First-principles data

When F on O's site next to a vacancy of O in monoclinic ZrO2 (P21/c) (in its lowest form at each charge) is calculated with DFT (r2SCAN) (remark: the supercell may bias an open shell's anisotropy; not checked against measurements), the lowest eigenvalue of the elastic dipole tensor in charge state 0 (positive for lattice expansion) is -2.4 eV, the middle principal value of the elastic dipole tensor Pij at q = 0 (positive = expands the crystal) is -0.3 eV and the largest eigenvalue of the defect force-dipole tensor at charge 0 (positive when the defect expands the lattice) is 4.7 eV.
We ran rev-vdW-DF2 on Hf(BH4)4 in solid form (molecular crystal, SG P-43m, 1 f.u./primitive cell, hypothetical structure modeled on the Zr analog) (remark: this method missed its lab check on differences between like compounds; probably too high, as the crystal has no thermal expansion or disorder; the crystal has an imaginary mode) and found that its entropy change on sublimation at 298 K and 1 bar is 155 J/(mol K).
When the Si–Si oxidation reaction between the ClO⁻ anion and the Si(OH)3–SiH3 molecular cluster model of silicon in water (concerted oxidation with 3 additional explicit waters, etchant concentration 1 mol L⁻¹) is calculated with B3LYP-D4/C-PCM (remark: this method missed its lab check), the ΔG(lower → upper point) at T = 25 °C using the barrier-determining pair from ωB97M-V is 43.6 kJ/mol.
We ran rev-vdW-DF2 on the I_Si defect 5.4 Å beneath the Sc-terminated (010) surface of ScSi (axes c < a < b) (remark: this method missed its lab check on pure metals) and found that its I-for-Si substitutional energy with μ(I) = E(HI, gas) − ½E(H2, gas) and μ(Si) = E(solid Si) per atom is 1.91 eV.
When Te on Se's site in free-standing monolayer 2H-MoSe2 is calculated with rev-vdW-DF2, the ground-state charge for electron chemical potential at midgap is 0.00 e.
When the asymmetric 43.1° grain boundary (3 -15 5)/(13 -9 3) (Σ37) in fluorite NiSi2 is calculated with DFT (r2SCAN), the Vxs/A is 0.30 Å, the minimum Si-Si distance is 2.33 Å, the minimum Si-Ni distance is 2.21 Å and the minimum Ni-Ni distance is 2.43 Å.
We ran ωB97X-D3(BJ) on gaseous InCl3(NHMe2)⁺ (doublet, in loosely held pieces, cation of: trichloro(dimethylamine)indium) and found that its shortest In–Cl distance is 2.246 Å and its indium–nitrogen distance is 4.148 Å.
When the initial uptake of dichlorobis(cyclopentadienyl)hafnium after the inhibitor bis(dimethylamino)dimethylsilane (100 Pa; a full layer wherever it stays) on clean (111) surface of copper in comparison with amorphous HfO2 bearing 6.7 OH per square nanometer (P_prec = 10 Pa) is calculated with transition-state theory on rev-vdW-DF2//r2SCAN+rVV10 (no better than guessing on published processes) (remark: this method missed its lab check on sticking probabilities; first steps on ideal surfaces, not a film's selectivity; one patch of a glass that a learned potential made; the limits are for a further step that takes 1 s or no time; this approach missed its lab check on selectivity; uptake on Cu(111) may be too high; uptake on HfO2 is rough), the lower limit of log10 of the uptake-rate ratio Cu(111)/HfO2 at 150 °C is 9.1, the lower limit of log10 of the uptake-rate ratio Cu(111)/HfO2 at 250 °C is 5.4, the lower limit of log10 of the uptake-rate ratio Cu(111)/HfO2 at 350 °C is 4.1, the upper estimate of log10 of the uptake rate on Cu(111) relative to HfO2 at 150 °C is 16.0, the upper estimate of log10 of the uptake rate on Cu(111) relative to HfO2 at 250 °C is 12.5 and the upper estimate of log10 of the uptake rate on Cu(111) relative to HfO2 at 350 °C is 10.1.
We ran r2SCAN molecular dynamics on the recoil ejection of SiBr from the surface of H/Si(111) (initially one H atop each surface Si) with 5.2 × 10¹⁴ cm⁻² of the H replaced by Br (single 16.42 eV recoil event, entire SiBr fragment knocked perpendicularly away from the surface, initially held by 3 Si–Si bonds with its Si atom 2.23 Å lower than the highest atom, lateral cell area 1.15 nm², 0 K) and found that its increase in potential energy at t = 9.63 fs is 0.84 eV, its increase in potential energy at t = 19.78 fs is 2.56 eV, its increase in potential energy at t = 30.3 fs is 4.22 eV, its increase in potential energy at t = 41.35 fs is 5.53 eV, its increase in potential energy at t = 54.94 fs is 6.66 eV and its increase in potential energy at t = 67.28 fs is 7.67 eV.
We ran hybrid DFT (HSE06) on the C interstitial in wurtzite AlN (charge 0, spin 1, about Cs symmetry, nucleus: N with 4 Al at 1.86 to 1.90 Å, 2.98 Å from the atom with the most spin, mean of 2 alike) (remark: the ground state is unsure) and found that its site-projected net spin of p character (PAW sphere) is 0.018 electrons.
When a C atom (bonded to 3 H and N; one of 2 alike) of intact adsorbed 1,3-dimethylimidazol-2-ylidene on bare Ru(0001) (coverage 0.99 per nm²) is calculated with RPBE ΔSCF on r2SCAN+rVV10 geometries (remark: its lab check passed, but had no case like this), the C 1s core-electron binding energy (CEBE) from EF on a scale anchored to one measured line is 285.92 eV.
When Sr-doped polar orthorhombic Hf0.5Zr0.5O2 (Pca2₁) with Sr on 3.12% of cation sites and charge-compensating vacancies on 1.56% of O sites ((111) film, +1% biaxial strain, Zr16Hf15SrO63 SQS cell, single domain, axis 1 = long axis, axis 3 ∥ P (fluorite reference)) is calculated with DFT (PBEsol) (remark: not checked against measurements), the C11 is 332 GPa, the C22 is 358 GPa, the C33 is 357 GPa, the C23 is 117 GPa, the C13 is 102 GPa and the C12 is 128 GPa.
When Mg replacing Nb in ferroelectric LiNbO3 (R3c, rhombohedral) is calculated with r2SCAN with HSE06 band edges (remark: a further charge may be stable), the most positive stable charge state is 2 e and the q_min (lowest stable charge state) is -3 e.
When an isolated pair of neutral Co and Sb atoms (lowest electronic state found, spin-unrestricted) is calculated with scalar-relativistic r2SCAN, the ⟨S²⟩ at 2.2 Å is 6.06.
We ran HSE06 on r2SCAN geometries on In2O3 (Ia-3) doped on In sites at an atomic ratio Al/(Al + In) = 6.25% (1.9×10²¹ cm⁻³) (periodically repeated neutral dopants, site with 6 O neighbors and point symmetry -3, r2SCAN lattice constants of the pristine host, no SOC) (remark: not checked against measurements; another form is close in energy, and other methods may prefer it) and found that its VBM energy of the doped crystal relative to the pristine VBM, after alignment at the host cores is 0.050 eV, its retained spectral weight at the valence band maximum (VBM) is 88 %, its Al character at the top of the valence band is 0.1 %, its dopant-induced CB edge shift (host-core reference) is 0.053 eV, its Bloch character retained by the conduction band edge is 100 % and its Al share of the CB edge is 1.7 %.
We ran DFT (r2SCAN) on Ti vacancy in TiSi (Pnma) (remark: not checked against measurements) and found that its migration volume along b is 6.1 Å^3, its harmonic transition state theory (hTST) attempt frequency for jumps along b is 38 THz and its absolute value of the imaginary vibrational frequency of the transition state for the hop along b is 4.3 THz.
When an O atom (bonded to 1 Ga and 2 Zn; 3.08 Å from the defect) at an O vacancy (charge 0; the missing O was bonded to 1 In, 1 Ga and 1 Zn; nearest metals In at 1.9 Å, Zn at 2.0 Å, Ga at 2.0 Å, Zn at 3.2 Å and Zn at 3.3 Å) in amorphous In-Ga-Zn oxide (In:Ga:Zn = 1:1:4) is calculated with LAK on r2SCAN geometries (remark: such values missed their lab check; a learned potential made the glass; it may ionize in a larger cell), the electric quadrupole coupling constant C_Q of the O-17 nucleus is 4.95 MHz.
We ran r2SCAN+rVV10 on Y/F co-substituted polar orthorhombic ZrO2, Y at 3.12% of the cation sublattice and F at 1.56% of the anion sublattice (stress-free, Zr31YO63F SQS supercell, one configuration) and found that its mean static relative permittivity at constant strain is 24.7, its κ along the long axis a (static, fixed strain) is 21.1, its strain-clamped static dielectric constant εbb is 26.5 and its static dielectric tensor component ε33 at fixed strain, with 3 along the polar axis c is 26.6.
We ran r2SCAN + harmonic transition-state theory on interstitial O (O_i) diffusion in Ni3Al (Pm-3m, cubic) (in 1 bar H2O + 1 bar H2, dilute limit assumed, compound phases excluded) (remark: not checked against measurements; run without spin, though r2SCAN would give the crystal moments) and found that its log10 permeability in atoms/(m·s) at 100 °C is -17.0, its log10 permeability in atoms/(m·s) at 400 °C is -0.4 and its log10 permeability in atoms/(m·s) at 800 °C is 7.5.
When NaCl-type AlN with 12.5% Ca and 12.5% Si substitution on the cation sublattice (stress-free, Al36Ca6Si6N48 SQS supercell, one configuration) is calculated with r2SCAN+rVV10 (remark: not checked against measurements), the a-axis lattice constant is 4.141 Å.
When the gas-phase dissociation RhFCl⁻ → RhCl⁻ + F is calculated with ωB97M-V//ωB97X-D3(BJ) (remark: not checked against measurements; spin-contaminated), the 0 K dissociation energy is 5.35 eV.
We ran DFT (PBEsol) on wurtzite GaN with Ca on 8.33% of the cation sites and Ti on 8.33% of the cation sites ((0001) film at -2% biaxial strain, one quasi-random Ga40Ca4Ti4N48 cell, single domain) (remark: the same calculation in r2SCAN+rVV10 missed its lab check) and found that its piezoelectric modulus d33,f of a laterally clamped film along the surface normal is 2.69 pm/V.
We ran ωB97M-V//ωB97X-D3(BJ) on the reaction SiCl⁺(g) → Si⁺(g) + Cl(g) (remark: not checked against measurements) and found that its 0 K dissociation energy is 5.24 eV.
When nitrogen at the coherent interface between copper (111) and bilayer hexagonal BN (interfacial solute density of one atom per 0.66 nm², 1:1 surface cells in coincidence at 0°, BN side strained by 0.7% and 0.7%) is calculated with RPBE+D4 (remark: the same calculation in r2SCAN missed its lab check; an idealized interface, with no sites tried inside the BN), the Rice-Wang embrittlement energy per solute atom, signed negative for embrittlers and positive for cohesion enhancers, solute ending up on the Cu fracture surface is 0.34 eV.
We ran r2SCAN-D4/SMD//B3LYP-D4 on water attack on SiH3–OSiH3 (molecular model of hydridosilsesquioxane) in the aqueous phase with cleavage of the Si–O bond (in neat water with 3 additional explicit waters, associative route) (remark: this method missed its lab check; in ωB97M-V/SMD it lies below a neighboring minimum, so is no barrier from that side) and found that its Gibbs free energy of the first transition state (Si-O bond formation and 2 H transfers) relative to the separated reactants at 25 °C is 71.9 kJ/mol and its ΔG(TS2, Si–O cleavage + 2 H transfers) vs. separated reactants at 25 °C is 71.3 kJ/mol.
When an interstitial H2O (molecular or as 2 OH) in a-In-Ga-Zn-O with In:Ga:Zn = 1:1:2 (at a site beside a void where it rests at charge 0 as two hydroxyls, with O bonded to Ga at 1.88 Å, In at 2.18 Å, and O bonded to Zn at 1.99 Å, Ga at 2.06 Å, Zn at 2.09 Å, Fermi level at the conduction band minimum, against water vapour) is calculated with DFT (r2SCAN) (remark: a learned potential made the glass; not checked against measurements, and a related check on crystals missed; without dispersion; one site in one model), the E^f (q = 0) is -0.79 eV.
We ran rev-vdW-DF2 on the reaction Ni(CH3N(CH3)CH2C(CH3)O)* → Ni* + CH3N(CH3)CH2C(CH3)O* on Ni/Si-terminated NiSi(111) (remark: this method missed its lab check; the barrier may be too low, as DFT didn't follow the whole path) and found that its forward activation barrier from the adsorbed reactant is 0.74 eV.
When a freestanding 1.86 nm (111) film of Cu (Fm-3m, cubic) (9 layers of atoms, upper face decorated with ordered hydrogen adatoms (9 nm⁻²), J ∥ [1-21], T = 300 K) is calculated with DFT (r2SCAN) (remark: not checked against measurements), the ballistic conductance per unit width is 21.5 G₀/nm, the ballistic conductance per unit cross-sectional area is 0.898 ×10¹⁵ S/m², the ratio of ballistic conductance per cross-sectional area to that of the bulk is 0.795, the conductivity normalised by its bulk value at the same constant τ is 0.592 and the ballistic conductance normalized to the clean-film value in the same crystallographic direction is 0.815.
When interstitial Co in monoclinic HfO2 (P21/c) (charge +3, spin 1, about Ci symmetry, nucleus: O with 1 Co at 1.84 Å and 3 Hf at 2.19 to 2.28 Å, 1.84 Å from the atom with the most spin, mean of 2 alike) is calculated with hybrid DFT (HSE06), the ¹⁷O isotropic hyperfine coupling constant is -2.61 MHz, the electron–nuclear dipolar coupling constant T for ¹⁷O (A∥ = A_iso + 2T) is -3.36 MHz, the quadrupolar coupling constant χ of oxygen-17 is -5.22 MHz, the EFG asymmetry parameter η is 0.78, the Voronoi atomic spin population ρ is -0.009 electrons and the site-projected net spin of p character (PAW sphere) is -0.012 electrons.
We ran ωB97M-V//ωB97X-D3(BJ) on the gas-phase reaction MoO2Br2 + HOSiH2OSiH2OH → MoO(OSiH2OSiH2OH)(OH)Br2 (second reactant: a molecular model of a pair of neighbouring silanols; surface modeled: silica) (remark: not checked against measurements; a proton relay through the neighboring OH wasn't searched, and can be far lower; another of the model's groups binds in the highest saddle, which may lie too low) and found that its H(TS) − H(separated reactants) at 298 K on the singlet (S = 0) surface is 35.1 kJ/mol.
We ran rev-vdW-DF2 on HfCp(NMe2)3 adsorbed on bare RuAl(110) (associative (non-dissociative) adsorption at 1.00 nm⁻²) (remark: partly dissociated, with a bond stretched by over 18%; at best metastable, as a reacted form is lower in r2SCAN+rVV10) and found that its shortest interfacial Hf-Ru bond, adsorbate Hf to substrate Ru is 2.88 Å.
We ran HSE06 + Boltzmann transport with a constant mean free path on Ca7Tl3N2 (Cmmm, orthorhombic) (relaxed using the r2SCAN functional, c the shortest axis and b the longest) (remark: the same calculation in r2SCAN missed its lab check; may not be converged; so anisotropic that a polycrystal's value can lie far from the mean) and found that its 295 K Hall concentration (unsigned, from the mean Hall coefficient) is 1.23 ×10²² cm⁻³ and its Hall mobility at 295 K normalized to a 1 nm mean free path is 2.20 cm² V⁻¹ s⁻¹.